Task: estimate the PBEsol result for O1-lithium titanium disulfide (-0.8% biaxial strain in the (11-20) plane).
Answer: strain normal to the (11-20) plane 0.367 %

Q: What does PBEsol give for NiAs-type AuSn (+2% biaxial strain in the (11-20) plane)?
A: The strain normal to the (11-20) plane is -2.856 %.

Task: estimate the PBEsol result for AlB2-type NbB2 (P6/mmm) (+2% biaxial strain in the (11-20) plane).
Answer: strain normal to the (11-20) plane -0.982 %

Q: What does PBEsol give for YGaN2 (P3m1, no. 156) (-0.75% biaxial strain in the (11-20) plane)?
A: The strain normal to the (11-20) plane is 0.825 %.

Task: estimate the PBEsol result for GaAlBAs3 (P3m1, no. 156) (+2% biaxial strain in the (11-20) plane).
Answer: strain normal to the (11-20) plane -1.054 %